underdense amorphous InGaZnO$_{4}$ of density 5.24 g/cm³, O atom (bonded to 2 In and 1 Ga; 3.60 Å from the defect) at an O vacancy holding one H (charge +1; as H on metal; the missing O was bonded to 2 In and 2 Zn; nearest metals In at 2.2 Å, Zn at 2.3 Å, Zn at 3.2 Å, In at 3.3 Å and Ga at 3.5 Å) by r2SCAN meta-GGA (remark: not checked against measurements; a learned potential made the glass; includes a lasting rearrangement of the glass; without the cell's charged background, about 0.2 eV higher per unit of positive charge; with the core hole its sign may differ) -> initial-state contribution to the O 1s binding energy shift from the average over O atoms in the defect-free film -0.11 eV, O 1s binding energy shift in the initial-state approximation, relative to the same atom without the defect -0.13 eV
gaseous Mo(allyl)3⁺, singlet, cation of: tris(allyl)molybdenum by PBE0-D3(BJ)//ωB97X-D3(BJ) (remark: a ground state's spin is unsure) -> singlet–triplet splitting ΔE$_{ST}$ (triplet minus singlet, no ZPE) 0.03 eV
TiN(100) (clean surface), reaction RuO4 → RuO4* (between the inhibitors) at a full inhibitor layer of benzotriazole (bound by benzotriazole → C6H4N3* + ½ H2; 5.0 per nm²), 1.78 nm² cell by rev-vdW-DF2//r2SCAN+rVV10 (remark: not checked against measurements; the adsorbed precursor is ionized, so this holds only at about one per cell; the top may be a constrained point on the way into the layer) -> reaction barrier from the adsorbed state 3.13 eV
Zn$_{7}$Mo (space group Fm$\bar{3}$m), r2SCAN structure by LAK + Boltzmann transport with a constant mean free path (remark: the same calculation in r2SCAN missed its lab check) -> Hall carrier density at 295 K from the absolute value of the average Hall coefficient 2.41 ×10²² cm⁻³, carrier Hall mobility normalised to a mean free path of 1 nm at 295 K 1.67 cm²/(V s)